Computed values

compound; symmetry; system; method; remark; EA [eV]; lab value
monoclinic Hg4TeSO8; P2; sheet, 2 layers; DFT (LDA); doubtful; 6.48; -
YLuS3; Cmcm; (110) surface, 14.3 Å film; r²SCAN+rVV10; -; 4.50; -
Mg6SSe5; C2/m; (010) surface, 17.2 Å film; DFT-HSE06; -; 3.44; -
orthorhombic SnGe3 (110); Imm2; 11.9 Å film, hydrogen-capped; DFT-PBEsol; -; 3.92; -
monoclinic ZnRbI3 (001); C2/m; 11.7 Å film; DFT (LDA); -; 2.46; -
tetragonal AgLaF4 (101); P4/mmm; 9.9 Å film; DFT-r2SCAN; -; 2.87; -
orthorhombic AlGaN2 (010); Pna2_1; 12.6 Å film; TASK; -; 1.92; -
NiSn2F6; -; Pt on the Ni site (Pt_Ni) in a sheet, 1 in 4; LDA+U; doubtful; 5.41; -
HgZn2O3; Fdd2; (010) surface, 10.2 Å film; DFT-HSE06; -; 4.71; -
orthorhombic AuKSe (100); Cmcm; 9.7 Å film; DFT-r2SCAN; -; 2.31; -
hexagonal ZnKP (11-20); P6_3/mmc; 10.1 Å film; DFT (LDA); -; 2.94; -
cubic K2GeF6 (111); -; 14.2 Å film; DFT-PBEsol; -; 1.90; -
trigonal Zn2MgO3 (11-20); P-3m1; 9.0 Å film; optB88-vdW; -; 4.17; -
tetragonal In2K3Br5 (110); I4/mmm; 13.0 Å film; DFT-PBEsol; -; 2.29; -
ScI3; -; Ti on the Sc site (Ti_Sc) in a sheet, 1 in 8; DFT-HSE06; -; 4.14; -
InBN2; I-42d; (110) surface, 7.9 Å film; DFT-r2SCAN; -; 4.08; -
MgHgS2; Cm; (010) surface, 3.8 Å film; DFT-r2SCAN; -; 3.65; -
ZrSHBr; -; sheet; DFT-PBEsol; doubtful; 4.59; -
Rb2HfCl6; R-3; (10-11) surface, 11.6 Å film; MS-PBEl; -; 2.46; -
orthorhombic RbPS3 (110); Immm; 16.1 Å film; DFT-PBEsol; -; 3.39; -
CoTeMoO6; -; neutral vacant Mo site (Vac_Mo) in a sheet, 36-atom cell; DFT-PBEsol; "not the ground state; doubtful"; 5.32; -
BaV2CoO8; P-3; (10-10) surface, 13.4 Å film; r²SCAN+rVV10; -; 6.68; -
LaOAt; -; sheet; optPBE-vdW; -; 3.14; -
InGa2AlO6; R-3; (11-20) surface, 5.2 Å film; DFT-PBEsol; -; 5.04; -
LaI3; Cmcm; sheet, 1 layer; rVV10; -; 4.01; -
Ca2FeN2; C2/m; (001) surface, 16.9 Å film; DFT-r2SCAN; not the ground state; 1.40; -
orthorhombic CuAgS (100); Pnma; 15.9 Å film; TASK; -; 2.10; -
rhombohedral LiSbF6 (10-10); R-3; 4.5 Å film; DFT (LDA); -; 6.18; -
hexagonal SrO (10-11); P6_3/mmc; 11.9 Å film; r²SCAN+SOC; -; 2.40; SrO (Fm-3m): electron affinity 1 eV
hexagonal MgO (11-20); P6_3mc; 8.1 Å film; SCAN; -; 2.29; MgO (rocksalt, Fm-3m): electron affinity 0.85 eV (300 K)
low cristobalite (SiO2); -; (001)-oriented surface, 8.8 Å film; DFT-r2SCAN; -; 4.03; SiO2 (amorphous): electron affinity 0.9 eV (298 K)
hexagonal PbTe (11-20); P6_3/mmc; 9.0 Å film; HISS; -; 3.80; PbTe (cubic, Fm-3m): electron affinity 4.6 eV (298 K)